Simulation summary

rock salt AlN with In on 25% of the cation sites, stress-free, one quasi-random Al36In12N48 cell by r2SCAN meta-GGA (remark: the same calculation in r2SCAN+rVV10 missed its lab check) → energy relative to the wurtzite phase 563.8 meV per formula unit